amorphous InGaZnO₄ quenched at 270 K/ps, O atom (bonded to 1 In, 2 Ga and 1 Zn; 3.84 Å from the defect) at an O vacancy holding two H (charge +2; as one H on metal and a hydroxyl; the missing O was bonded to 3 Zn; nearest metals Zn at 1.8 Å, Zn at 2.2 Å, Zn at 2.5 Å, Zn at 3.2 Å and In at 3.7 Å); r²SCAN (remark: such values missed their lab check; a learned potential made the glass); nuclear quadrupole coupling constant C_Q of ¹⁷O: 3.50 MHz; asymmetry parameter η of the electric field gradient tensor: 0.37